Computed values

Within hybrid DFT (HSE06), interstitial H next to interstitial H in α-Al2O3 [R-3c] (charge +1, spin 1/2, about C1 symmetry, nucleus: H with 1 H at 1.14 Å, part of the defect and with the most spin) (remark: this charge is never the stable one) is found to have an A_iso(¹H) of 1186 MHz, an electron–nuclear dipolar coupling A_dip of ¹H (A∥ = A_iso + 2A_dip) of 9.80 MHz, a Voronoi atomic spin population ρ of 0.479 electrons, a Ns↑ − Ns↓ in the atom's PAW sphere of 0.307 electrons and a p contribution to the site's PAW-sphere spin magnetisation of 0.005 electrons.
The Si vacancy adjacent to interstitial H in 3C-silicon carbide [F4̄3m, #216] (3C polytype, charge -1, spin 1, about C3v symmetry, nucleus: H with 1 C at 1.10 Å, part of the defect, 2.5 Å from the atom with the most spin) was studied in r2SCAN on HSE06 geometries, where its A_iso(¹H) equals 0.45 MHz, its electron–nuclear dipolar coupling A_dip of ¹H (A∥ = A_iso + 2A_dip) equals 0.66 MHz and its Voronoi atomic spin population ρ equals 0.034 electrons.
A Ga substitutional on Si adjacent to interstitial H in α-quartz silica (charge +1, spin 1/2, about C1 symmetry, nucleus: H with 1 O at 0.98 Å, part of the defect, 3.49 Å from the atom with the most spin) was studied in hybrid DFT (HSE06) (remark: HSE06, which gave the structure, may spread the hole too far), where its A_iso(¹H) equals 0.06 MHz, its electron–nuclear dipolar coupling A_dip of ¹H (A∥ = A_iso + 2A_dip) equals 1.39 MHz and its Voronoi atomic spin population ρ equals 0.000 electrons.